Hf5In3, slab model of the (110) surface, ~11 Å thick ({100} of the parent cubic lattice), outermost In replaced by Mg by HSE06 hybrid DFT → work function Φ 3.8 eV
CaMg2Cu2, slab model of the (010) surface, slab thickness of about 9 Å, surface indexed in the ordered cell by GGA-PBEsol → work function Φ 3.4 eV
CoNi2Te2 in Ibam, (110) facet, 10.3 Å thick by r2SCAN meta-GGA → work function Φ 4.4 eV
Co2Cu5 in C2/m, (100) surface, 8.2 Å film by r²SCAN+rVV10 → work function Φ 4.7 eV
Nb4Ni in Fmmm, (010) surface, 4.3 Å film by SOGGA → work function Φ 4.3 eV
Zr6N2O in Pnnm, (001) surface, 9.7 Å film by r2SCAN meta-GGA → work function Φ 2.9 eV
Ca2NiC2 in P-3m1, (010) surface, 4.4 Å film by r2SCAN meta-GGA → work function Φ 3.1 eV
Ni7Cu2 in P-31m, (11-20) surface, 8.5 Å film by GGA-PBEsol → work function Φ 4.9 eV
V4Rh in C2/m, (001) facet, 15.7 Å thick by HISS → work function Φ 3.9 eV
MnP-type PdSi in Pnma, (110) facet, 4.4 Å thick by HSE06 hybrid DFT → work function Φ 4.9 eV
CaCuBi in P-62m, (10-10) facet, 12.4 Å thick by r2SCAN meta-GGA → work function Φ 2.5 eV
LaSc2Al3, slab model of the (110) surface, thickness: approx. 12 Å, indexing: ordered cell, substitution: In for outermost Al by SCAN+rVV10 → work function Φ 3.7 eV